Computed values

bare molybdenum (110) substrate, band of the bend of CH bonded to two C and two Mo (mixed with the C-C stretch of CH bonded to two C and two Mo; the 6th highest in wavenumber of 7 such; 4 modes per cell) at the reacting site before the step C5H5* → C5H4* + H* (earlier: Cp is adsorbed alone), 1.1 nm² surface cell / r2SCAN+rVV10 (remark: such values missed their lab check in r2SCAN+rVV10) / ν̃_harm of the band's lowest-wavenumber component: 879 cm^-1 / highest harmonic frequency in the band: 933 cm^-1